DFT results

When orthorhombic La2 Sb2 Si1 Sn3 (space group Fmmm) is calculated with DFT-PBEsol (remark: doubtful: the cell and its end members may not have kept one structure), the enthalpy of mixing ΔH_mix from the P4/mmm end members LaSn2Sb and LaSi2Sb is 25.74 meV/atom.